First-principles data

1. PdPt (space group P4/nmm), (100) surface, 8.2 Å film: DFT (r2SCAN) work function 5.11 eV
2. AlMn2Ta (space group Fm-3m, no. 225), (1 1 0) surface, 6.3 Å film: DFT (PBEsol) work function 4.83 eV
3. GeSb2Se4, As incorporated on the Se sublattice (next to 3 Sb) in a sheet, under +2.4% of biaxial strain in its plane, 6.25% As: hybrid DFT (HSE06) (remark: doubtful) work function 6.06 eV
4. In2Au, film, in (110) orientation,, about 9 Å thick, with Cd for the outermost Au: DFT (PBEsol) work function 4.11 eV